C$_6$H$_9$Cl$_3$O (P2$_1$/c, no. 14) was studied in r2SCAN+rVV10, where its electron mass (along b) equals 4.2 m_e, its electron mass (at 3° from a) equals 18 m_e and its electron mass (at 3° from the normal to the ab plane) equals 47 m_e. K$_6$CuF$_{12}$ (R$\bar{3}$, no. 148) was studied in DFT-r2SCAN, where its electron mass (in the ab plane) equals 12 m_e and its electron mass (along c) equals 7.8 m_e. AcFeIO$_6$ (P312, no. 149) was studied in DFT-r2SCAN, where its electron mass (in the ab plane) equals 2.4 m_e. Within DFT-r2SCAN, Ba2(C3O3N3)(OCN) (P-1) is found to have an electron mass (at 18° from the normal to the ac plane) of 1.1 m_e, an electron mass (at 27° from the normal to the ab plane) of 2.0 m_e and an electron mass (at 20° from a) of 4.2 m_e. RbNpGeO$_5$ (C2/c, no. 15) was studied in DFT-r2SCAN, where its electron mass (at 8° from c) equals 4.2 m_e, its electron mass (at 8° from the normal to the bc plane) equals 6.4 m_e and its electron mass (along b) equals 18 m_e. Within DFT-r2SCAN, Cs$_3$ZrF$_7$ (Cm, no. 8) is found to have an electron mass (at 18° from the normal to the bc plane) of 0.64 m_e and an electron mass (across that direction) of 0.52 m_e. K$_2$Pb(BO$_3$)$_2$ (R$\bar{3}$m, no. 166) was studied in DFT-r2SCAN, where its electron mass (in the ab plane) equals 0.30 m_e and its electron mass (along c) equals 0.81 m_e. Within DFT-r2SCAN, BaBi$_6$O$_4$(AsO$_4$)$_4$ (P$\bar{1}$, no. 2) is found to have an electron mass (at 13° from [10−1]) of 0.74 m_e, an electron mass (at 11° from [101]) of 1.3 m_e and an electron mass (at 11° from the normal to the ac plane) of 3.0 m_e.